Compound & Space group & Case & Theory & Remark & Isotropic ¹⁷O hyperfine coupling a [MHz] & Axial ¹⁷O hyperfine coupling b (A∥ = a + 2b) [MHz] \\
\hline
alpha-quartz SiO$_2$ & P3$_2$21, trigonal & Ag substituting for Si, charge -2, spin 1/2, about C2 symmetry, nucleus: O with 2 Si at 1.62 to 1.65 Å, 4.43 Å from the atom with the most spin, mean of 2 alike & r²SCAN on HSE06 geometries & in a test radical the isotropic part was over 25% off the all-electron value & -2.44 & -2.07 \\